First-principles data

| formula | symmetry | case | theory | remark | result | observed |
|---|---|---|---|---|---|---|
| Rb2RuI6 | #225 | - | PBEsol+SOC | - | largest spin moment on one atom 1.178 μB; largest orbital moment on one atom, in size 0.284 μB | - |
| SrMnP | #129 | substitutional rhenium impurity at the manganese site (ReMn), 1 of 8 replaced | GGA-PBEsol | - | density of states within about 0.4 eV of the Fermi level 0.679 states/eV per atom; spin polarisation near the Fermi level -24.51 %; largest spin moment on one atom 1.756 μB | - |
| zinc-blende CdS | F-43m | C substituting for S, 1 in 16 | DD-PBE0 | - | calculated widest gap near the Fermi level 0.865 eV; calculated gap between filled and empty levels 0.000 eV; net spin moment of the cell 2 μB; largest spin moment on one atom 0.633 μB | undoped CdS (sphalerite, F-43m): band gap = 2.42 eV (298 K) |
| BaNiO2 | #63 | (100) slab, 11.3-Å-thick slab | rigid-ion Morse (force field) | - | surface energy 1.6 J/m² | - |
| Mg3RuZn8 | P3m1 | Cu substituting for Mg (next to 1 Mg, 3 Ru and 12 Zn), 1 in 9 | SevenNet-0 (machine-learned potential) | - | substitution energy 0.7 eV | - |
| CaMgAl4 | #216 | neutral aluminum monovacancy (VAl), 48-atom simulation cell | LDA | - | density of states within about 0.4 eV of the Fermi level 0.524 states/eV per atom | - |
| Y5Ge3 | #69 | - | BEEF-vdW | - | density of states within about 0.4 eV of the Fermi level 0.999 states/eV per atom | - |
| MgCN2 | R-3m | (10-10) surface, 7.5 Å film | LDA | doubtful: the gap is so narrow that the bands may be crossed or inverted | calculated band gap 0.1 eV | - |
| Ca2Ir4ZnP3 | #115 | neutral zinc on the phosphorus site (ZnP) (5-fold site), 30-atom simulation cell | r2SCAN+SOC | - | density of states within about 0.4 eV of the Fermi level 0.339 states/eV per atom | - |
| YAsTe | #129 | neutral arsenic monovacancy (VAs), 48-atom simulation cell | r²SCAN | - | density of states within about 0.4 eV of the Fermi level 0.330 states/eV per atom | - |
| Ag2Cu7 | #12 | neutral copper monovacancy (VCu) (next to 4 Ag and 7 Cu), 27-atom simulation cell | HSE | - | density of states within about 0.4 eV of the Fermi level 0.238 states/eV per atom | - |
| Li2CrCl4 | #15 | neutral native chromium interstitial (Cr_{i}), 28-site supercell, all Δμ = 0 relative to the elemental phases | r²SCAN | not the ground state | formation energy 2.2 eV | - |